First-principles data

At the LAK on r²SCAN geometries level, an O atom (bonded to 4 In; 2.65 Å from the defect) at an O vacancy with one H 3.6 Å away (charge -1; as H on metal; the missing O was bonded to 2 In and 1 Zn; the metals nearest to the vacant site are Zn at 1.4 Å, Ga at 1.5 Å, In at 2.4 Å, Zn at 2.9 Å and Zn at 3.5 Å) in amorphous InGaZnO4 (cooled at 3 K/ps) (remark: such values missed their lab check; a learned potential made the glass; metals trap two of the electrons, and in HSE06 such forms are almost never as stable as charge +1) shows a NQCC C_Q for ¹⁷O of -2.23 MHz.

According to RPBE//rev-vdW-DF2, adsorbed RuOF4 on Ru(0001) with preadsorbed NH at 7.9 per nm² (1.02 nm² of surface per periodic cell) (remark: the same calculation in rev-vdW-DF2 missed its lab check on clean surfaces; the layer rearranges into a higher form than its reference, and a lower one may exist) has an adsorption energy E_ads (negative = bound) of -2.18 eV and an adsorption energy penalty vs. the clean surface (positive = weaker binding) of 0.81 eV.

At the transition-state theory on PBEsol with r²SCAN+rVV10's prefactor level, a single Ti adatom at a close-packed step of W(110) (remark: the same calculation in r2SCAN+rVV10 missed its lab check on barriers) shows a hopping rate per path for step descent at 25 °C of 1e-14 s⁻¹, a hopping rate per path for step descent at 100 °C of 2.3e-09 s⁻¹, a hopping rate per path for step descent at 250 °C of 0.0028 s⁻¹ and a hopping rate per path for step descent at 400 °C of 6.9 s⁻¹.

At the r²SCAN+rVV10 level, the band of the O-H stretch of hydrogen-bonded OH bonded to two Hf (the lower in wavenumber of 2 such; one mode per cell) at the reacting site after the step O-H* + MoO2Cl2 → O-MoO2Cl* + HCl on a-HfO2 surface at a coverage of 6.7 OH/nm² (cell covering 1.2 square nanometres) (remark: one small patch, and a learned potential made the glass; the product may have lower forms) shows an average length of the stretching bonds of 0.972 Å, a Cartesian interatomic force constant along the bond of 44.0 eV/Å² and a dHB(H···Cl) of 2.26 Å.

At the CCSD(T)//ωB97X-D3(BJ) level, the gas-phase ion-pair formation e⁻ + AlMe2(NHtBu) → AlMe2⁻ + NHtBu⁺ (rearranged) + e⁻ (remark: not checked against measurements) shows a thermochemical onset at 0 K of 8.49 eV.

At the TASK level, an O vacancy with added H and F near the interface of orthorhombic Hf0.5Zr0.5O2(100) on amorphous SiO2 (within orthorhombic-phase Hf0.5Zr0.5O2 at a distance of 0.7 Å from interface 1) (remark: one site in one model; a metastable level in HSE06; its depth differs with its charge; the same calculation in HSE06 missed its lab check) shows an E(+1/0) − Ev, orthorhombic Hf0.5Zr0.5O2 of 2.30 eV and an E(0/-1) − Ev, orthorhombic Hf0.5Zr0.5O2 of 5.10 eV.

At the TASK level, C replacing O, plus added H, near the interface of an amorphous Al2O3 layer on amorphous InGaZnO4 (1.2 Å into the a-InGaZnO4 from interface 1) (remark: one site in one model; the passivant doesn't stay bonded at the defect; includes a wider rearrangement of the stack; an unsure charge correction; its depth differs with its charge; the same calculation in HSE06 missed its lab check) shows an ε(+7/+5) − E_VBM, a-InGaZnO4 of 1.07 eV.

According to r²SCAN, an O atom (bonded to 2 Ga and 1 Zn; 3.01 Å from the defect) at an O vacancy (charge +2; the missing O was bonded to 2 Ga and 1 Zn; nearest metals Zn at 1.9 Å, Ga at 1.9 Å, Ga at 3.0 Å, Zn at 3.3 Å and Ga at 3.5 Å) in amorphous Ga-Zn oxide (Ga:Zn = 2:1) (remark: such values missed their lab check; a learned potential made the glass) has a NQCC C_Q for ¹⁷O of 3.48 MHz and an electric field gradient asymmetry parameter of 0.24.

At the HSE level, an O atom (bonded to 1 Si at 1.60 Å and 1 Al at 1.68 Å with an angle of 121°; bonded to the added Al; 4.3 Å into the amorphous SiO2 from the interface) at a Si dangling bond (backed by three O) with Al in place of the Si (charge 0; 3.2 Å into the amorphous SiO2 from the interface) in a stack of SiO2 film on the Si(001) substrate (remark: one small model of the interface) shows an oxygen partial atomic charge (IAO scheme, ground state) of -0.95 e.

At the LAK on r²SCAN geometries level, an In atom (bonded to 5 O; 3.68 Å from the defect) at an O vacancy holding one H (charge +1; as H on metal; the missing O was bonded to 4 Zn; nearest metals Zn at 1.9 Å, Zn at 2.0 Å, Zn at 2.1 Å, Zn at 3.1 Å and Zn at 3.1 Å) in non-crystalline In-Zn oxide of metal composition In:Zn = 1:5 (remark: such values missed their lab check, which had only other elements; a learned potential made the glass) shows a quadrupole coupling constant C_Q of ¹¹⁵In of -188 MHz.

At the r²SCAN+rVV10 level, the ligand transfer F* + WCl6 → Cl* + WFCl5, which hands Cl to a top Si atom (originally bonded to 3 O and 1 F) on low-cristobalite SiO2(101) with 4.9 F per nm² (simulation cell with a 1.63 nm² cross-section parallel to the surface) (remark: not checked against measurements) shows a binding energy of the reactant on the surface before reaction (negative if bound) of -0.44 eV, a ΔE_rxn (separated reactants → separated products) of 0.28 eV, an energy of reaction from the isolated reactants to the adsorbed products, without desorption of -0.17 eV and a reaction energy of the product desorption step of 0.44 eV.

According to r²SCAN on r²SCAN+rVV10 geometries, a C atom (in C2H6In; bonded to 3 H and In; one of 2 alike) of the adsorbed product of the step InMe3 → InMe2* + Me* on bare TiN (100) substrate (surface coverage 0.86 nm⁻²) (remark: the product may have lower forms) has an atoms-in-molecules (AIM) charge on C in the ground state of -0.39 e, a final-state partial charge on C from Bader analysis, including the charge of the core hole of -1.21 e and a Bader electrons gained by the adsorbate upon core-hole creation (overestimates the charge transfer) of 0.58.

According to HISS, V_O near the GeO2/Ge(110) interface (0.3 Å into a-GeO2 from interface 1, 2 Ge neighbors (EF = E_VBM of Ge, μ set by O2 molecules)) (remark: one site in one model; a charge may be bound only by the small cell; not checked against measurements) has a formation energy (q = -2) of 5.41 eV.

According to transition-state theory on HSE06-D3(BJ)//r²SCAN+rVV10, the ligand transfer F* + SiFCl3 → Cl* + SiF2Cl2, which hands Cl to a top Zr atom (originally bonded to 6 F) on β-ZrF4(100) surface (simulation cell with a 1.54 nm² cross-section parallel to the surface) (remark: r2SCAN+rVV10 missed its lab check on barriers) has a log10 of the rate of passing over the activation barrier in s⁻¹ per available site, gas reactant at 1 Torr, 150 °C of -4.2, a log10 of the rate of passing over the activation barrier in s⁻¹ per available site, gas reactant at 1 Torr, 250 °C of -3.5, a log10 of the rate of passing over the activation barrier in s⁻¹ per available site, gas reactant at 1 Torr, 350 °C of -2.9, a log10 k (k in s⁻¹) at 150 °C, starting from the adsorbed state of 0.3, a log10 k (k in s⁻¹) at 250 °C, starting from the adsorbed state of 2.5 and a log10 k (k in s⁻¹) at 350 °C, starting from the adsorbed state of 3.9.

At the ωB97X-D3(BJ) level, the gas-phase silylation Sn(N(CH3)2)4 + Si2H6 → Sn(N(CH3)2)3(SiH3) + SiH3N(CH3)2 shows a molar reaction entropy ΔrS at T = 298 K and p = 1 bar of 35.6 J/(mol K) and a vibrational zero-point term in ΔrH of 2.8 kJ mol⁻¹.

At the r²SCAN level, a Ga atom (bonded to 5 O; to 4 O without the defect; 3.55 Å from the defect) at an O vacancy with one H 2.9 Å away (charge -1; as H on metal; the missing O was bonded to 3 Ga; the metals nearest to the vacant site are Ga at 1.3 Å, Ga at 1.6 Å, Ga at 2.6 Å, Ga at 3.5 Å and Ga at 3.5 Å) in amorphous Ga2O3 (a-Ga2O3) (remark: such values missed their lab check; a learned potential made the glass; metals trap two of the electrons) shows a ⁷¹Ga QCC (C_Q) of 31.5 MHz and an electric field gradient asymmetry parameter of 0.29.

According to r²SCAN on HSE06 geometries, the scandium-beryllium pair (Sc_{Al}–Be_{Al}) in aluminium nitride (charge 0, spin 1/2, about C1 symmetry, nucleus: N with 4 Al at 1.89 to 1.90 Å, 2.88 Å from the atom with the most spin) (remark: in a test radical the isotropic part was over 25% off the all-electron value) has an isotropic ¹⁴N hfcc of 4.76 MHz and a ¹⁴N anisotropic hyperfine constant b (A∥ = a + 2b) of 2.83 MHz.

According to PBEsol on rescaled r²SCAN geometries, fluorine in an interstitial position in Ta4N5 in I4/m, tetragonal (most favorable position, F surrounded by 6 N and 3 Ta atoms, with respect to F in gaseous F2) (remark: not checked against measurements) has a heat of solution without zero-point correction of 0.58 eV and a solution energy E_sol with r²SCAN ZPE of 0.62 eV.

According to DD-r²SCAN, Be on Zr's site in monoclinic ZrO2 in P21/c (net spin 0 μB at charge 0 and 1 μB at charge -1, in a metastable form at charge -1) (remark: it has rearranged away from the named sites; the same atoms are lower as another defect; one charge is never the lowest (negative U)) has a mass-weighted lattice relaxation ΔQ between the 0 and -1 charge states of 6.32 amu^½ Å and a ΔR_max between charge states 0 and -1 of 0.88 Å.

At the HSE level, interstitial In in HfSiO4 in I41/amd (in the lowest form on its migration path) (remark: a rival form or path lies close; not checked against measurements) shows a trace of the relaxation volume tensor for q = +1, EF at the VBM of 19.1 Å^3 and a defect relaxation volume in charge state +1 at EF = E_CBM of 23.0 Å^3.

At the rev-vdW-DF2//r²SCAN+rVV10 level, GaN(10-10), with one OH on each top Ga and one H on each top N, after replacing 4.1 OH per nm² by Br (0.99 nm² cell) shows a ΔV_vac relative to the unmodified surface, referenced to the bulk-like potential in the slab interior of 0.73 eV.

At the rev-vdW-DF2 level, the dissociation of adsorbed SiHF2 into adsorbed SiHF and F on Pt(111) shows a length of the breaking F-Si bond in the transition state of 2.38 Å, an absolute value of the transition-state imaginary frequency, frozen slab of 176 cm-1, a net charge on the adsorbate at the saddle point (Bader partitioning) of 0.38 e and a zero-point vibrational energy correction to the forward reaction barrier of -0.05 eV.

At the r²SCAN with half a core hole level, an O atom (neighbours In at 2.10 Å (which has 5 O), In at 2.15 Å (3 O), In at 2.20 Å (6 O); 3.15 Å from the defect) at an O vacancy (charge 0; the missing O was bonded to 3 In; nearest metals In at 1.6 Å, In at 2.0 Å, In at 2.4 Å, Zn at 3.1 Å and In at 3.5 Å) in amorphous In-Zn oxide (In:Zn = 2:1) (remark: such values missed their lab check; a learned potential made the glass) shows a ΔE_onset (O K-edge XAS, relative to the same atom without the defect) of -0.37 eV and an O K-edge XAS spectral centroid relative to that of the same atom in the absence of the defect of -0.42 eV.

According to transition-state theory with Eckart tunneling on ωB97M-V//ωB97X-D3(BJ), the gas-phase ligand exchange Ni(CH2CHCH2)2 + SiCl(CH3)3 → Ni(CH2CHCH2)Cl + Si(CH2CHCH2)(CH3)3 (remark: not checked against measurements) has a log10 k at 100 °C (high-pressure limit, k in cm³ molecule⁻¹ s⁻¹) of -31.3, a log10 k at 200 °C (high-pressure limit, k in cm³ molecule⁻¹ s⁻¹) of -27.9, a log10 k at 300 °C (high-pressure limit, k in cm³ molecule⁻¹ s⁻¹) of -25.7 and a log10 k at 400 °C (high-pressure limit, k in cm³ molecule⁻¹ s⁻¹) of -24.1.

According to PBE0-D3(BJ)/SMD//B3LYP-D4, the aqueous cleavage of the Sc-O bond of ScF2(H2O)-OSc(OH)2(H2O) (a cluster model of Sc2O3) by OH⁻ (3 further explicit waters, etchant at 1 mol/L, hydrolysis) (remark: this method missed its lab check; the metal has fewer neighbors than in many solids, so may react far more easily than its film; the metal may hold too few waters; ωB97M-V's barriers on metals are below measured ones; forms with a further bridge, which can be much lower, were left out) has a Gibbs free energy of activation ΔG‡ at 25 °C for the greatest climb from the reactants or any previously reached minimum of 40.8 kJ mol⁻¹ and a per-bond log10 TST rate (rate in s⁻¹) for 1 M etchant at T = 25 °C of 5.6.

At the rev-vdW-DF2 level, F diffusion from a deeper to a shallower site at Si/Ti-terminated Ti5Si3(0001) (F coverage 4.2 atoms/nm² (2 per cell), most weakly bound atom moving from its most stable subsurface site (depth ≤ 2.15 Å) to its most stable surface site, the rest staying adsorbed) (remark: not checked against measurements; run without spin, though it may be magnetic; the saddle leads to a state with another adatom moved) shows an overall barrier height excluding zero-point energy of 0.90 eV, a barrier zero-point correction ΔZPE of 0 eV and a pre-exponential factor k0 of the rate coefficient at 300 °C of 3.3e+12 s⁻¹.

According to LDA on PBEsol geometries, I randomly substituted for Mo in molybdenum in Im-3m, cubic (c = 3.0/100 per lattice site) has a density of states at the Fermi level of 0.62 states/(eV atom).

According to r²SCAN+rVV10, the band of the skeletal bend at Hf bonded to three N and S (mixed with the skeletal bend at N bonded to two C and Hf; torsion of CH3 bonded to N; one mode per cell) at the reacting site after the step S-H* + Hf(NMe2)4 → S-Hf(NMe2)3* + HNMe2 on 2×1-reconstructed (100) face of germanium with each row consisting of identically oriented SH–Ge–Ge–H dimers (cell covering 1.3 square nanometres) (remark: the product may have lower forms) has a weight of the assigned motion in the band of 35 %.

At the LAK on r²SCAN geometries level, a Zn atom (with a share of the trapped electrons; neighbours O at 2.03 and 2.05 Å; nearest metal Zn at 2.64 Å; 2.63 Å from the defect) at interstitial H (charge -1; as a hydroxyl; nearest metals Zn at 2.4 Å, Zn at 2.6 Å, Zn at 2.6 Å, Zn at 2.6 Å and Zn at 2.7 Å) in non-crystalline Ga-Zn oxide of metal composition Ga:Zn = 1:2 (remark: such values missed their lab check; a learned potential made the glass; metals trap two of the electrons, and in HSE06 such forms are almost never as stable as charge +1; includes a lasting rearrangement of the glass) shows a nuclear quadrupole coupling constant C_Q of ⁶⁷Zn of 35.6 MHz and an electric field gradient asymmetry parameter of 0.45.

According to ωB97M-V//r²SCAN+rVV10, the ligand transfer F* + Al(CH3)3 → CH3* + AlF(CH3)2, which hands CH3 to a top Sc atom (originally bonded to 5 F) on ScF3(100) at its fivefold site (1.62 nm² cell) (remark: r2SCAN+rVV10 missed its lab check on barriers; a lower path may exist; no saddle was found) has an energy barrier from the adsorbed state of 2.54 eV.

At the GGA-PBEsol level, Ni3Sn4 in C2/m, monoclinic (remark: not checked against measurements) shows a combined area of the spin-up and spin-down Fermi surfaces of 22.1 Å⁻², a Fermi velocity averaged over the Fermi surface of 6.83 ×10⁵ m/s and a density of states at the Fermi level of 0.385 states/(eV atom).

At the r²SCAN ΔSCF on r²SCAN+rVV10 geometries level, a surface Ag atom (bonded to 9 Ag, and to Ti of the adsorbate; level with the adsorbate-free surface's top heavy atom; one of 2 alike) beside the adsorbed product of the step TiCl4 → TiCl3* + Cl* on clean Ag(111) (surface coverage 0.87 nm⁻²) (remark: its lab check passed, but had no case like this; the product may have lower forms) shows an Ag 3d5/2 core-level binding energy relative to EF (calibrated against one experimental peak) of 368.19 eV, an Ag 3d5/2 binding energy shift relative to the substrate peak of -0.13 eV, an initial-state term of ΔEB(Ag 3d5/2) relative to the substrate line of -0.20 eV and a screening component of the substrate-referenced silver 3d5/2 binding-energy shift of 0.07 eV.